Computed values

crystal & case & method & remark & result \\
\hline
amorphous InGaZnO_x (In/Ga/Zn molar ratio 2/1/1) & O atom (bonded to 2 In and 1 Ga; 3.67 Å from the defect) at interstitial H (charge +1; as a hydroxyl; nearest metals In at 2.6 Å, In at 2.8 Å, In at 2.8 Å, In at 3.0 Å and Ga at 3.1 Å) & DFT (r2SCAN) & such values missed their lab check; a learned potential made the glass & ¹⁷O quadrupole coupling constant (C_Q) 4.29 MHz; asymmetry η$_{Q}$ of the quadrupole coupling tensor 0.81 \\
the reaction HN(CH3)2* → N(CH3)2* + H* on Si-terminated NbSi2(10-12) & - & rev-vdW-DF2 & this method missed its lab check & intrinsic activation energy of the surface step, from the adsorbed reactant 0.90 eV; E$_{a}$,app (from the gas-phase reactant) -0.27 eV \\